Calculated properties

Calculations on iron at the aluminum position in Al–O glass (40 at.% Al and 60 at.% O) (mean over sites) with HSE06 (remark: this method failed its lab check; a learned potential made the glass) yield an effective electron–electron correlation energy U (charge state 0) of 2.90 eV and an effective electron–electron correlation energy U (charge state -1) of 2.37 eV.

Calculations on chromium at the silicon position in silicon-nitrogen glass (42.9 at.% Si and 57.1 at.% N) (mean over sites) with HSE06 (remark: this method failed its lab check in oxides; a learned potential made the glass; only 3 of 6 sites gave a value) yield an effective electron–electron correlation energy U (charge state 0) of 1.57 eV.

With HSE06, we obtain for rhenium at the gallium position in In–Ga–Zn–O glass (14.3 at.% In, 14.3 at.% Ga, 14.3 at.% Zn and 57.1 at.% O) (mean over sites) (remark: this method failed its lab check; a learned potential made the glass; only 2 of 6 sites gave a value) an effective electron–electron correlation energy U (charge state 0) of 0.05 eV.

With HSE06, we obtain for C on O's site in amorphous HfAl2O5 (mean over sites) (remark: this method failed its lab check; a learned potential made the glass) an effective electron–electron correlation energy U (charge state +1) of 0.26 eV, an effective electron–electron correlation energy U (charge state 0) of 0.53 eV and an effective electron–electron correlation energy U (charge state -1) of 0.13 eV.

Calculations on iron at the silicon position in Na–Si–O glass (22.2 at.% Na, 22.2 at.% Si and 55.6 at.% O) (mean over sites) with HSE06 (remark: this method failed its lab check; a learned potential made the glass; HSE06 spreads holes too much in silica; only 3 of 6 sites gave a value) yield an effective electron–electron correlation energy U (charge state 0) of 1.64 eV.

With HSE06, we obtain for a copper interstitial in In–O glass (40 at.% In and 60 at.% O) (mean over sites) (remark: this method failed its lab check; a learned potential made the glass) an effective electron–electron correlation energy U (charge state +2) of 1.54 eV.

Calculations on S on O's site in amorphous Y2O3 (mean over sites) with HSE06 (remark: this method failed its lab check; a learned potential made the glass; only 1 of 5 sites gave a value) yield an effective electron–electron correlation energy U (charge state 0) of 3.68 eV.

Calculations on carbon at the oxygen position in Sn–O glass (33.3 at.% Sn and 66.7 at.% O) (mean over sites) with HSE06 (remark: this method failed its lab check; a learned potential made the glass; only 1 of 6 sites gave a value) yield an effective electron–electron correlation energy U (charge state +1) of -0.90 eV.